DFT results

1. alpha-SnS [Pnma]: PBEsol on HSE06 bands with spin–orbit coupling mean mobility of electrons over crystal directions at room temperature 207.5 cm²/(V s) [experiment: electron mobility = 92 cm²/(V s) (single crystal, 1.7e+18 carriers per cm³, 298 K, n-type, S-deficient SnS1-x (Sn:S about 1:0.96))]